compound	symmetry	case	functional	remark	result
orthorhombic Y2RhNi3Ga4	C222, #21	Ni-site Co (4-fold site), 1-in-9 replacement	MGGAC	-	density of states within about 0.4 eV of the Fermi level 0.564 states/eV per atom
FePd2O6	-	neutral Fe vacancy in a sheet, 36-atom supercell	DFT (r2SCAN)	-	height between the outermost atoms 2.042 Å; mean outward shift of the defect site's first shell of neighbours 0.223 Å; largest shift of a host atom 0.231 Å
cubic PuIr2	Fd-3m, #227	neutral Ir on the Pu site, 24-atom supercell	BEEF-vdW	-	density of states within about 0.4 eV of the Fermi level 1.957 states/eV per atom; spin polarisation near the Fermi level 69.57 %; net spin moment of the cell 31.43 μB; largest spin moment on one atom 5.039 μB
CoAgCu5	I4mm	neutral Ag vacancy, 35-atom cell	DFT (r2SCAN)	doubtful: the cells may be in different spin or electronic states, so their differences needn't come from the stated change	density of states within about 0.4 eV of the Fermi level 0.405 states/eV per atom; spin polarisation near the Fermi level -33.48 %; net spin moment of the cell 9.318 μB; largest spin moment on one atom 2.004 μB
trigonal Y3ZnGa2	P-3m1, #164	-	DFT (r2SCAN)	-	lattice constant a 5.039 Å; lattice constant c 12.34 Å; density 5.770 g/cm³; mean distance to the nearest neighbour 3.060 Å; shortest distance between two atoms 3.027 Å
monoclinic Rb2TeN2	C2/c, #15	neutral Te vacancy, 30 atoms per supercell, pure elements as reference	DFT-PBEsol	doubtful: the cell isn't fully relaxed	formation energy 2.92 eV
Sr2Ca2Au	C2/m	neutral Au vacancy, 30-atom cell	DFT-PBEsol	-	density of states within about 0.4 eV of the Fermi level 1.127 states/eV per atom
orthorhombic ScAgGa(100) surface	Immm, #71	d_slab = 8.9 Å	hybrid DFT (HSE06)	-	calculated band gap 0.00 eV
tetragonal Fe2Ir9Rh	P4/mmm, #123	neutral Rh vacancy, 48 atoms per supercell, pure elements as reference	DFT-PBEsol	doubtful: the cell isn't fully relaxed	formation energy 1.51 eV
tetragonal Sr2Zn3Al4Si	P-4m2, #115	neutral native Zn interstitial, 30-atom supercell	DFT (r2SCAN)	-	density of states within about 0.4 eV of the Fermi level 0.287 states/eV per atom
AlNbO4	I41md	(100) surface, 9.7 Å film	hybrid DFT (HSE06)	-	ionization energy 8.38 eV
Ti4FePd3	P4/mmm	-	DFT (r2SCAN)	-	formation energy -0.45 eV/atom
hexagonal Sc5Ge3	P63/mcm, #193	Sc-site Au (8-fold site), 1-in-20 replacement	PET-OMat-S (machine-learned potential)	-	substitution energy 1.38 eV
triclinic AuCoF6	P-1, #2	-	DFT (r2SCAN)	doubtful	mean electron effective mass 3.01 m_e
tetragonal Mn3Fe4Pd3Ni4	P4mm, #99	-	DFT (r2SCAN)	-	density of states within about 0.4 eV of the Fermi level 0.692 states/eV per atom; spin polarisation near the Fermi level -58.72 %; shear modulus (Hill average) 58.10 GPa; Young's modulus (Hill average) 155.1 GPa; elastic constant C11 226.5 GPa; elastic constant C12 83.53 GPa
tetragonal InAl4PSb4(100) surface	I-4, #82	d_slab = 19.2 Å	DFT (r2SCAN)	-	surface energy 1.03 J/m2
orthorhombic Ca2TiO4	Fddd, #70	neutral native Ca interstitial, 28-atom supercell	DD-RSH-CAM	-	calculated widest gap near the Fermi level 4.306 eV; calculated gap between filled and empty levels 2.568 eV
orthorhombic Ti2WCo3Ge3	Amm2, #38	-	optB88-vdW	-	density of states within about 0.4 eV of the Fermi level 0.845 states/eV per atom; spin polarisation near the Fermi level -2.78 %; largest spin moment on one atom 0.320 μB
monoclinic Ca2YLu3O8	Cm, #8	-	hybrid DFT (HSE06)	-	calculated band gap 4.72 eV
orthorhombic RbInPo	Cmcm, #63	-	DFT-PBEsol	-	formation energy -0.52 eV/atom
tetragonal Fe2Pd5Pt	I4/mmm, #139	-	DFT (r2SCAN)	-	volume 14.4 Å³/atom
rhombohedral In2Ga2S3Se	R3m, #160	neutral In vacancy (site 2 of 2), 32 atoms per supercell, pure elements as reference	rVV10	-	formation energy 2.62 eV
ZrIrSi	-	film with its surfaces parallel to the (100) planes, about 13 Å thick, with lead in place of the outermost silicon	DFT (r2SCAN)	-	density of states within about 0.2 eV of the Fermi level 0.687 states/eV per atom
triclinic ZrReSe4	P-1, #2	neutral native Se interstitial, 36-atom supercell	DFT (r2SCAN)	-	density of states within about 0.4 eV of the Fermi level 0.377 states/eV per atom